Calculated properties

We ran HSE06 on NiTaSi in Pnma and found that its calculated band gap is 0.0 eV.
We ran optB86b-vdW on a (110) slab of AlInAsSb in Pmn21 (slab thickness = 3.7 Å) and found that its calculated band gap is 1.6 eV.
When PdRuSc2 in P4/mmm is calculated with LDA, the calculated band gap is 0.0 eV.
We ran r2SCAN+SOC on a (010) slab of Ag2Au6Ge in Cmmm (slab thickness = 7.0 Å) and found that its calculated band gap is 0.0 eV.